DFT results

- (101) face of alpha-cristobalite SiO₂ carrying 4.9 hydroxyls per square nanometre as single silanols, adsorbed product of the step O-SiH2I* + H2O → O-SiH2(OH)* + HI (earlier: SiH2I2 binds at O-H and loses I as HI), coverage 0.61 per nm²: r2SCAN on r2SCAN+rVV10 geometries (remark: the product may have lower forms) shift of the vacuum level by the adsorbate (relative to the adsorbate-free surface) -0.08 eV